Computed values

Within r2SCAN+rVV10 on rev-vdW-DF2 geometries, an ordered monolayer of the alkene C12H7F17 (Si-H* + R-CH=CH2 → Si-CH2CH2R*, R = 1H,1H,2H,2H-perfluorodecyl) on H-passivated Si(111) surface with one H per top-layer Si (3.13 molecules/nm², 2 per cell) (remark: not checked against measurements) is found to have an average reaction energy per adsorbate (uncoated surface and gas as reference, negative = favourable) of -2.26 eV. An ordered monolayer of the amine C4H11N (R-NH2 → RNH2*, R = butyl) on bare monoclinic HfO₂(-111) substrate (4.58 molecules/nm², 2 per cell) was studied in rev-vdW-DF2 (remark: not checked against measurements), where its average reaction energy per adsorbate (uncoated surface and gas as reference, negative = favourable) equals -1.37 eV and its energy change per unit area on reaction of the gas with the uncoated surface (negative if energy is released) equals -6.3 eV/nm². Within BEEF-vdW on rev-vdW-DF2 geometries, an ordered monolayer of the alkyne C6H10 (R-C≡CH → RCC* + ½ H2, R = butyl) on pristine (100) face of TiN (3.74 molecules/nm², 1 per cell) (remark: not checked against measurements) is found to have an average reaction energy per adsorbate (uncoated surface and gas as reference, negative = favourable) of -0.30 eV and a work function Φ of the uncoated substrate of 3.15 eV. An ordered monolayer of the thiol C4H10S (R-SH → RS* + ½ H2, R = butyl) on adsorbate-free Ru(0001) surface (4.54 molecules/nm², 2 per cell) was studied in optB88-vdW on rev-vdW-DF2 geometries (remark: not checked against measurements), where its average reaction energy per adsorbate (uncoated surface and gas as reference, negative = favourable) equals -2.40 eV. Within BEEF-vdW on rev-vdW-DF2 geometries, an ordered monolayer of the phosphonic acid C7H9O3P (R-PO(OH)2 → RPO3H* + H*, R = benzyl, H* on a surface anion) on bare wurtzite ZnO(10-10) (3.98 molecules/nm², 2 per cell) (remark: not checked against measurements; protons moved, so the layer isn't quite the equation's product) is found to have an average reaction energy per adsorbate (uncoated surface and gas as reference, negative = favourable) of -2.72 eV. An ordered monolayer of the phosphonic acid C4H11O3P (R-PO(OH)2 → RPO3H* + ½ H2, R = butyl) on adsorbate-free Au(111) surface (4.58 molecules/nm², 1 per cell) was studied in rev-vdW-DF2 (remark: not checked against measurements; without the herringbone reconstruction), where its average reaction energy per adsorbate (uncoated surface and gas as reference, negative = favourable) equals -0.69 eV, its energy change per unit area on reaction of the gas with the uncoated surface (negative if energy is released) equals -3.2 eV/nm² and its work function Φ of the uncoated substrate equals 5.44 eV. An ordered monolayer of the aminosilane C15H36N2Si (O-H* + R-SiMe2(NMe2) → O-SiMe2R* + HNMe2, R = 11-aminoundecyl) on (101) surface of α-cristobalite SiO₂ with a single-silanol density of 4.9 nm⁻² (2.45 molecules/nm², 2 per cell) was studied in r2SCAN+rVV10 on rev-vdW-DF2 geometries (remark: not checked against measurements), where its average reaction energy per adsorbate (uncoated surface and gas as reference, negative = favourable) equals -1.63 eV. Within BEEF-vdW on rev-vdW-DF2 geometries, an ordered monolayer of the sulfonic acid C18H38O3S (R-SO3H → RSO3* + H*, R = octadecyl, H* on a surface anion) on bare Cu2O(111) (3.23 molecules per nm², 1 per cell) (remark: not checked against measurements; a non-stoichiometric surface may be more stable; includes a rearrangement of the surface) is found to have an average reaction energy per adsorbate (uncoated surface and gas as reference, negative = favourable) of -3.10 eV. An ordered monolayer of the thiol C10H5F17S (R-SH → RS* + ½ H2, R = 1H,1H,2H,2H-perfluorodecyl) on adsorbate-free Cu(100) surface (2.63 molecules/nm², 1 per cell) was studied in r2SCAN+rVV10 on rev-vdW-DF2 geometries (remark: not checked against measurements; without the metal adatoms that real thiolates bind), where its average reaction energy per adsorbate (uncoated surface and gas as reference, negative = favourable) equals -2.66 eV. Within r2SCAN+rVV10 on rev-vdW-DF2 geometries, an ordered monolayer of the amine C4H11N (R-NH2 → RNH2*, R = butyl) on adsorbate-free Mo(110) surface (4.09 molecules/nm², 2 per cell) (remark: not checked against measurements) is found to have an average reaction energy per adsorbate (uncoated surface and gas as reference, negative = favourable) of -1.36 eV and a work function Φ of the uncoated substrate of 4.77 eV. Within optB88-vdW on rev-vdW-DF2 geometries, an ordered monolayer of the phosphonic acid C8H19O3P (R-PO(OH)2 → RPO3H* + H*, R = octyl, H* on a surface anion) on bare α-Al2O3(0001) (3.41 molecules per nm², 2 per cell) (remark: not checked against measurements; protons moved, so the layer isn't quite the equation's product; includes a rearrangement of the surface) is found to have an average reaction energy per adsorbate (uncoated surface and gas as reference, negative = favourable) of -4.53 eV. An ordered monolayer of the thiol C6H6S (R-SH → RS* + H*, R = phenyl, H* on a surface anion) on TiO₂ (anatase, (101) surface, no adsorbates) (5.17 molecules/nm², 2 per cell) was studied in r2SCAN+rVV10 on rev-vdW-DF2 geometries (remark: not checked against measurements), where its average reaction energy per adsorbate (uncoated surface and gas as reference, negative = favourable) equals -0.77 eV.